Simulation summary

Crystal  Case  Functional  Remark  Result
Si at the coherent interface of Ir(111) with Ru(0001)  one solute atom per 0.77 nm², matched at 1:1 surface cells, rotated by 0°, Ru strained by 0.5% and 0.5%  DFT-r2SCAN  not checked against measurements; an idealized interface, with no sites tried inside the Ru  segregation energy from a substitutional site in bulk Ir (negative if bound) (most stable site) 0.02 eV
Co at the Ir(111)/TaN(0001) coincidence interface with N-terminated WC-type TaN  preferred interstitial site, one solute in every 1.02 nm², 16:13 surface cells coincident, 13.9° twist, TaN lattice strained by 2.7% and 2.7%  DFT-r2SCAN  not checked against measurements; an idealized interface, with no sites tried inside the TaN  segregation energy from a substitutional site in bulk Ir (negative if bound) -0.58 eV
Mg at the Σ5 (001) twist grain boundary in fcc Ir  one solute atom per 0.74 nm²  RPBE  the same calculation in r2SCAN missed its lab check  segregation energy from a substitutional site in bulk Ir (negative if bound) (most stable site) -0.53 eV
Ru segregated to the coincidence interface between Ir(111) and TiN(001)  solute coverage 1 atom per 1.02 nm², 16:11 coincidence cell, 4.3° rotation, TiN strained 3.6% and 0.3%  DFT-PBEsol  not checked against measurements; an idealized interface, with no sites tried inside the TiN  segregation energy from a substitutional site in bulk Ir (negative if bound) (most stable site) 0.00 eV
Ag at the coincidence interface of Ir(111) with β-Si3N4(0001)  one solute atom per 1.60 nm², matched at 25:3 surface cells, rotated by 30°, Si3N4 strained by 3.2% and 3.2%  DFT-r2SCAN  not checked against measurements; an idealized interface, with no sites tried inside the Si3N4  segregation energy from a substitutional site in bulk Ir (negative if bound) (most stable site) -1.42 eV
P at the CSL interface of Ir(111) with two graphene layers  substituting for Ir 1.7 Å from the interface plane, one solute atom per 0.83 nm², matched at 13:16 surface cells, rotated by 13.9°, graphene strained by -0.5% and -0.5%  r2SCAN+rVV10  not checked against measurements; an idealized interface, with no sites tried inside the graphene  segregation energy from a substitutional site in bulk Ir (negative if bound) -1.76 eV
Ag at the Ir/SiO2 coincidence phase boundary, (111) plane of Ir against the O-terminated (0001) plane of α-quartz SiO2  solute coverage 1 atom per 0.83 nm², 13:4 coincidence cell, 13.9° rotation, SiO2 strained -0.4% and -0.4%  RPBE  not checked against measurements; an idealized interface, with no sites tried inside the SiO2; the partner has distorted  segregation energy from a substitutional site in bulk Ir (negative if bound) (most stable site) -1.61 eV
Ti at the Ir(111)‖3C-SiC(111) coincidence interface, SiC being Si-terminated  most open Ir site, solute density 1/0.77 nm⁻², coincidence cell 4:3, twist 30°, ε(SiC) = 1.9%, 1.9%  DFT-r2SCAN  not checked against measurements; an idealized interface, with no sites tried inside the SiC  segregation energy from a substitutional site in bulk Ir (negative if bound) -0.19 eV